Simulation summary

According to v2-sregTM, TiTaNbMo6 (space group P312) has a density of states within about 0.2 eV of the Fermi level of 0.711 states/eV per atom.

According to r²SCAN, HfTa5Si4 (space group P4/m) has a density of states within about 0.2 eV of the Fermi level of 0.472 states/eV per atom.

At the LDA level, 4H-metallic silver (space group P63/mmc) (+3% shear strain between [1-100] and [11-20]) shows a density of states within about 0.2 eV of the Fermi level of 0.271 states/eV per atom and a mean Fermi velocity of 13.99 10⁵ m/s.

At the HSE06 level, Cs2AgPbBr5Cl (space group I4mm) shows a density of states within about 0.2 eV of the Fermi level of 0.130 states/eV per atom.

At the LDA level, Ru (elemental ruthenium) (+1.5% uniaxial strain along [11-20], other dimensions held) shows a density of states within about 0.2 eV of the Fermi level of 0.783 states/eV per atom, a mean Fermi velocity of 6.645 10⁵ m/s, an energy relative to the unstrained cell of 4.954 meV/atom and a uniaxial stress, positive in tension of 9.284 GPa.

According to r²SCAN, RhNi3Ag4 (space group R3m) has a density of states within about 0.2 eV of the Fermi level of 0.769 states/eV per atom, a spin polarisation near the Fermi level of -56.47 % and a largest spin moment on one atom of 0.827 μB.

At the LDA level, C40 TiSi2 (space group P6222) (at 3 GPa) shows a density of states within about 0.2 eV of the Fermi level of 0.391 states/eV per atom.

According to LDA, HfZr4N5 (space group I4/mmm) has a density of states within about 0.2 eV of the Fermi level of 0.312 states/eV per atom.

According to optB88-vdW, SbB3N4 (space group Amm2) has a density of states within about 0.2 eV of the Fermi level of 0.113 states/eV per atom.

At the rVV10 level, Sn3Te4 (space group R-3m) shows a density of states within about 0.2 eV of the Fermi level of 0.349 states/eV per atom.

According to GGA-PBEsol, ZrTa4Mo (space group Amm2) (+3% biaxial strain in the (010) plane) has a density of states within about 0.2 eV of the Fermi level of 1.231 states/eV per atom, an energy relative to the unstrained cell of 18.43 meV/atom and a mean in-plane stress, positive in tension of 5.188 GPa.

According to GGA-PBEsol, Co3Pt2Al3 (space group R-3m) has a density of states within about 0.2 eV of the Fermi level of 0.902 states/eV per atom, a spin polarisation near the Fermi level of -56.73 % and a largest spin moment on one atom of 1.601 μB.

At the HSEsol level, MnReB8 (space group P2/m) shows a density of states within about 0.2 eV of the Fermi level of 0.149 states/eV per atom, a spin polarisation near the Fermi level of 8.62 % and a largest spin moment on one atom of 0.989 μB.

According to vdW-DF, Cu5HF4 (space group R-3m) has a density of states within about 0.2 eV of the Fermi level of 0.344 states/eV per atom.

According to LDA, tetragonal VIr has a density of states within about 0.2 eV of the Fermi level of 1.057 states/eV per atom, a mean Fermi velocity of 4.650 10⁵ m/s, a shear modulus (Hill average) of 141.9 GPa, a Young's modulus (Hill average) of 370.3 GPa, an elastic constant C11 of 569.4 GPa and an elastic constant C12 of 131.3 GPa.

At the r²SCAN level, L12 Pt3In (+0.8% uniaxial strain along [110]) shows a density of states within about 0.2 eV of the Fermi level of 0.723 states/eV per atom, a mean Fermi velocity of 4.160 10⁵ m/s, an energy relative to the unstrained cell of 0.623 meV/atom and a uniaxial stress, positive in tension of 1.492 GPa.

According to GGA-PBEsol, Cd3Sn2S3Te2 (space group R3m) has a density of states within about 0.2 eV of the Fermi level of 0.107 states/eV per atom.

At the r²SCAN level, WPd6Ga (space group P4/mmm) (+2% biaxial strain in the (100) plane) shows a density of states within about 0.2 eV of the Fermi level of 0.652 states/eV per atom, an energy relative to the unstrained cell of 8.668 meV/atom and a mean in-plane stress, positive in tension of 4.495 GPa.

At the MS0 level, YNiIn (space group P-62m) shows a density of states within about 0.2 eV of the Fermi level of 0.760 states/eV per atom.

According to r²SCAN, Rb2MoBr5I (space group I4mm) has a density of states within about 0.2 eV of the Fermi level of 0.307 states/eV per atom, a spin polarisation near the Fermi level of 100 % and a largest spin moment on one atom of 1.743 μB.

According to MS2, TiNb2Ir4Al (space group R-3m) has a density of states within about 0.2 eV of the Fermi level of 0.728 states/eV per atom.

According to rMS-RPBEl, InTa3Bi5 (space group P6/mmm) (on the lattice of InTi3Bi5) (remark: doubtful) has a density of states within about 0.2 eV of the Fermi level of 0.524 states/eV per atom.

At the LAK level, CrFeH (space group Pmma) (+1.5% biaxial strain in the (100) plane) shows a density of states within about 0.2 eV of the Fermi level of 0.727 states/eV per atom.

At the r²SCAN level, Pt2In (space group P63/mmc) (+2% biaxial strain in the (0001) plane, other dimensions held) shows a density of states within about 0.2 eV of the Fermi level of 0.319 states/eV per atom, an energy relative to the unstrained cell of 19.14 meV/atom and a mean in-plane stress, positive in tension of 8.510 GPa.

At the r²SCAN level, VRu3 (space group Pm-3m) shows a density of states within about 0.2 eV of the Fermi level of 1.117 states/eV per atom and a mean Fermi velocity of 4.602 10⁵ m/s.

According to HSE06, CaAu5Pb2 (space group Immm) has a density of states within about 0.2 eV of the Fermi level of 0.268 states/eV per atom.

According to GGA-PBEsol, CaLaPd2As2 (space group P-3m1) (-0.75% biaxial strain in the (0001) plane) has a density of states within about 0.2 eV of the Fermi level of 0.277 states/eV per atom, an energy relative to the unstrained cell of 1.882 meV/atom and a mean in-plane stress, positive in tension of -1.928 GPa.

According to GGA-PBEsol, WO3 (tungstia) (space group P6/mmm) (on the lattice of UO3) has a density of states within about 0.2 eV of the Fermi level of 0.146 states/eV per atom.

At the r²SCAN level, La3Rh2CdGa2 (space group Amm2) shows a density of states within about 0.2 eV of the Fermi level of 0.784 states/eV per atom.

According to vdW-DF-cx, NbTi2SSe5 (space group P3m1) (+3% biaxial strain in the (0001) plane, other dimensions held) (remark: doubtful) has a density of states within about 0.2 eV of the Fermi level of 0.505 states/eV per atom.

At the HSE06 level, Nb2Al (space group I4/mmm) (on the lattice of Nb2In) shows a density of states within about 0.2 eV of the Fermi level of 0.620 states/eV per atom and a mean Fermi velocity of 4.381 10⁵ m/s.

At the r²SCAN+rVV10 level, CuZr2Sb3 (space group P-4m2) shows a density of states within about 0.2 eV of the Fermi level of 0.492 states/eV per atom.